formula; case; theory; remark; energy of the electron-impact ionisation cross-section maximum [eV]
gaseous Al(iPr)Cl; name: chloro(isopropyl)aluminium; binary-encounter-Bethe (BEB) theory on G0W0 levels//ωB97X-D3(BJ); not checked against measurements; 66
gaseous ZnMe2(py); name: dimethyl(pyridine)zinc; binary-encounter-Bethe (BEB) theory on G0W0 levels//ωB97X-D3(BJ); not checked against measurements; 79
gaseous Si(NC4H8); name: (pyrrolidino)silicon; binary-encounter-Bethe (BEB) theory on G0W0 levels//ωB97X-D3(BJ); not checked against measurements; 67
gaseous AsH(iPr); name: hydrido(isopropyl)arsenic; binary-encounter-Bethe (BEB) theory on G0W0 levels//ωB97X-D3(BJ); not checked against measurements; 66